Simulation summary

compound, symmetry, case, method, nearest-neighbor La-P distance (charge state 0) [angstrom], lanthanum displacement from the lattice site in the 0 charge state [angstrom]
InAlP2, P-4m2, La on In's site, DD-RSH-CAM, 2.77, 0.06